Computed values

Compound, Space group, System, Theory, Remark, Result
BaGdO2, No. 166, Si interstitial, r2SCAN meta-GGA, with one O atom pushed out of its site, binding energy of a single interstitial Si atom -2.87 eV; volume occupied by a single inserted Si atom 34.9 Å3
Rb2PtTe2, No. 71, -, HSE06 hybrid DFT, -, calculated smallest direct gap 2.30 eV
SrYBiSe4, No. 10, -, HSE06 hybrid DFT, -, calculated smallest direct gap 2.08 eV; calculated band gap in the presence of spin-orbit coupling 1.80 eV
rhombohedral Al4C3, R-3m, -, revTPSS, -, calculated smallest direct gap 1.90 eV
Y2CuS, No. 63, -, r²SCAN+rVV10, -, volume per atom 21.3 Å^3/atom
Ga2Ti2O7, No. 10, -, r2SCAN meta-GGA, -, ρ 4.83 g/cc; energy relative to competing phases 11 meV per atom; cohesive energy of the solid 5.90 eV atom⁻¹
V6GeSi, Pm-3, -, r2SCAN meta-GGA, the magnetic order is undecided, magnetic moment 0.17 μB/atom
orthorhombic distrontium silicide, -, (001) facet, the study of adsorption in HSE06+D4 (starting from r²SCAN's structures), at this coverage, HSE06-D4 Ead of H -0.37 eV
LaNiSb, No. 194, -, vdW-DF-cx, -, volume per atom 23.1 Å^3/atom
Zr4AlN2, Cmcm, (130) surface, the study of adsorption in BEEF-vdW (on RPBE's structures), -, BEEF-vdW ensemble standard deviation of the CO adsorption energy 0.25 eV
La4Ni3Ru, Pmm2, -, r2SCAN meta-GGA, -, magnetic moment 0.00 μB/atom
wolframite indium tantalate, No. 13, (010) facet, "band alignment (HSE06, as a correction to r²SCAN)", -, ΔEc relative to InP (HSE06) 1.61 eV; HSE06 hole injection barrier from InP 2.37 eV; HSE06 limiting barrier height from InP at the most stable surface 1.61 eV
ZnIn4P4S, No. 160, -, r²SCAN+rVV10, -, calculated band gap Eg 0.98 eV
Fe2Co2Al, No. 139, (110) facet, r2SCAN meta-GGA, "on (110), next to Co and Fe", r2SCAN dissociative adsorption energy of H2O (adjacent fragments) -1.37 eV
Sr4Ti3O10, No. 139, P interstitial, r2SCAN meta-GGA, -, net spin moment change of the simulation cell after inserting one phosphorus atom 1 Bohr magnetons
Pd3Pb2As, No. 36, (310) facet, r2SCAN meta-GGA, -, E_vac − EF 4.22 eV